Simulation summary

Crystal	Symmetry	System	Functional	Remark	Result
SrSiTeO6	P-6c2	in the unit cell of BaSiTeO6	LDA	-	computed bandgap energy 2.97 eV
NaMgP	P4/nmm	-	PBEsol	-	volume per atom 21.1 Å³/atom
HfZrN2O	I4mm	at 6 GPa	PBEsol	doubtful	lattice thermal conductivity (κ_xx + κ_yy + κ_zz)/3 at 300 K 12.53 W/(m·K); lattice thermal conductivity perpendicular to the c axis at 300 K 15.87 W/(m·K); mean κ_lat of the monoisotopic crystal at T = 300 K 12.58 W/(m·K)
MoPd3	P63/mmc	-	rMS-RPBEl	-	volume per atom 14.8 Å³/atom
SnFe3Ge2	P6/mmm	-	r²SCAN	-	magnetic moment per atom 1.10 μB/atom
LiMgPtP	F-43m	-	PET-MAD-S 1.6 (machine-learned potential)	-	wavenumber of the lowest-lying optical phonon at the Brillouin zone centre (negative if imaginary) 48.19 1/cm
NbRuBi	F-43m	-	HSE06	-	wavenumber of the lowest-lying optical phonon at the Brillouin zone centre (negative if imaginary) 167.0 1/cm
CeIrSi3	I4mm	-	HSE12s	-	electronic DOS in a window of about ±0.2 eV centered on the Fermi energy 0.238 states/eV per atom; DOS spin polarization near E_F -3.91 %